formula  space group  method  ΔHf [eV/atom]
K3LuSb2  Ibam, #72  r2SCAN  -0.80
Co3Be2P  P-3m1, #164  PBE  -0.49
Ni3Co3O8  R-3m, #166  r2SCAN+U  -1.16
Mn2FeMoO6  P1, #1  r2SCAN+U  -1.94
Ni8MnS8  Fm-3m, #225  r2SCAN  -0.51
TlFeSe2  P3m1, #156  r2SCAN  -0.33
Li3BiF6  Cmc21, #36  r2SCAN  -2.90
AgNbCl6  R3, #146  vdW-DF-cx  -1.19
KAgNi2F6  Fm-3m, #225  PBE  -1.79
NaMnGe2O6  C2/c  r2SCAN  -1.94
Rb3As7  P-1, #2  r2SCAN+rVV10  -0.45
KTl2YCl6  Fm-3m, #225  r2SCAN0  -1.98
TiOsP  P-62m, #189  PBEsol  -0.91
KGeON  Pca21, #29  HSEsol  -1.13
LaLuO3  Pnma  r2SCANh  -3.81
Ti2Nb  I4/mmm, #139  PBE  0.06
Zr3C2N  P63/mmc, #194  r2SCAN  -1.25
Ag2ZnSiS4  Pc  HSEsol  -0.63
K2Mn5Cl12  P-1  r2SCAN+U+rVV10  -1.76
V6BAs2  P-62m, #189  PBEsol  -0.54
AgAuBr3Cl  Cc, #9  r2SCAN+rVV10  -0.37
Rb2TcI6  Fm-3m, #225  r2SCAN+rVV10  -0.93
Rb2NaGaAs2  Pccm  rev-vdW-DF2  -0.53
Cs2TlF5  Cmcm, #63  r2SCAN  -2.55
VOBr  I4/m, #87  PBE  -1.58
ScIr3C  Pm-3m, #221  r2SCAN  -0.27
SmYN2  R-3m, #166  r2SCAN+rVV10  -1.91
Y2CI2  R-3m  r2SCAN+D4  -1.20
ZrCo2Si2  I4/mmm  r2SCAN  -0.74
Sc3CoNi2Sb3  P3m1  r2SCAN  -0.86
K3SbSe4  R3c, #161  HSEsol  -0.96
CoIn3  P42/mnm, #136  r2SCAN  -0.01